Calculated properties

Formula; Symmetry; Theory; Bulk modulus B0 [GPa]
LaK₃Sb₂O₆; P3̄m1; r²SCAN; 40
TiW7; R-3m; r²SCAN; 291
Ga₂Ni₃Tb; P6/mmm; r²SCAN; 140
C₂₂H₁₈Cl₂N₂Pd; P1̄; r²SCAN+rVV10; 11
C₇H₇N₂NdO₈; P1̄; r²SCAN+rVV10; 31
In₄Rh₂LaBa; Amm2; r²SCAN; 63
CaAl3(BO3)4; R32; r²SCAN; 183
In12GeBi3; P4/mmm; r²SCAN; 43